Computed values

monoclinic ZrO₂, Se_O center, on O bonded to 3 Zr at 2.09 Å on average, magnetization 1 μB per cell at charge +1 and 0 μB per cell at charge 0
functional: HSE
remark: it has rearranged away from the named sites; one charge is never the lowest (negative U); the host also self-traps holes; from an extrapolated curve; such barriers missed their lab check, and real ones can be far lower
classical capture barrier from the configuration-coordinate curves (hole capture at charge 0): 0.42 eV

Si-I, Fᵢ-Sb_Si associate, spin-polarized, total moment 0 μB at charge state +2 and 1 μB at charge state +1
functional: DD-r2SCAN
remark: one charge is never the lowest (negative U); the pair isn't bound at some charges; such barriers missed their lab check, and real ones can be far lower
classical capture barrier from the configuration-coordinate curves (hole capture at charge +1): 0.14 eV

monoclinic HfO₂, Hᵢ-Ti_Hf associate, N↑ − N↓ equivalent to 1 μB at q = 0 and 0 μB at q = -1, higher-lying local minimum at q = 0
functional: HSE
remark: one charge is never the lowest (negative U); a lower electronic state was found; one vibration describes it poorly; the host also self-traps holes; such barriers missed their lab check, and real ones can be far lower
classical capture barrier from the configuration-coordinate curves (hole capture at charge -1): 0.55 eV
Marcus capture barrier (hole capture at charge -1): 0.22 eV

quartz (SiO₂) [P3₂21, No. 154], Liᵢ-C_O associate, spin-polarized, total moment 1 μB at charge state 0 and 0 μB at charge state -1
functional: r²SCAN
remark: from an extrapolated curve; such barriers missed their lab check, and real ones can be far lower
classical capture barrier from the configuration-coordinate curves (hole capture at charge -1): 1.59 eV

ordered Hf₀.₅Zr₀.₅O₂ [Pc, No. 7], Fe_Hf center, N↑ − N↓ equivalent to 4 μB at q = +2 and 5 μB at q = +1, higher-lying local minimum at q = +1
functional: HISS
remark: the same atoms are lower as another defect; a lower electronic state was found; the host also self-traps holes; such barriers missed their lab check, and real ones can be far lower
classical capture barrier from the configuration-coordinate curves (hole capture at charge +1): 0.06 eV
Marcus capture barrier (hole capture at charge +1): 0.10 eV

β-SiC, V_C center, spin-polarized, total moment 1 μB at charge state +1 and 0 μB at charge state 0
functional: HISS
remark: a lower electronic state was found; such barriers missed their lab check, and real ones can be far lower
classical capture barrier from the configuration-coordinate curves (electron capture at charge +1): 0.01 eV
Marcus capture barrier (electron capture at charge +1): 0.01 eV
classical capture barrier from the configuration-coordinate curves (hole capture at charge 0): 0.78 eV
Marcus capture barrier (hole capture at charge 0): 0.67 eV

sapphire (Al₂O₃), Hᵢ-Si_Al associate, spin-polarized, total moment 0 μB at charge state 0 and 1 μB at charge state -1
functional: HSE
remark: such barriers missed their lab check, and real ones can be far lower
classical capture barrier from the configuration-coordinate curves (electron capture at charge 0): 0.00 eV
Marcus capture barrier (electron capture at charge 0): 0.00 eV